DFT results

Within vdW-DF-cx, orthorhombic Hf₃SnSi₂Ge₂O₁₆ (Pmm2) (remark: doubtful: it includes the strain energy of another functional's geometry) is found to have an energy relative to the composition-weighted average of Sn₂SiGeO₈ and Hf₂SiGeO₈ in their Immm forms of 4.800 meV/atom. Within MACE-MPA-0 (machine-learned potential), HfSnSiGeO8 (Imm2) is found to have an energy relative to the composition-weighted average of Sn₂SiGeO₈ and Hf₂SiGeO₈ in their Immm forms of 5.905 meV/atom.